Computed values

Task: estimate the HSE06 result for Tb₂CdTe₄ (Fd-3m) (remark: 4f levels left out).
Answer: calculated energy band gap 0.57 eV

Task: estimate the HSE06 result for ordered Ba₀.₇₅Sr₀.₂₅O₂ (Cmmm).
Answer: calculated energy band gap 3.94 eV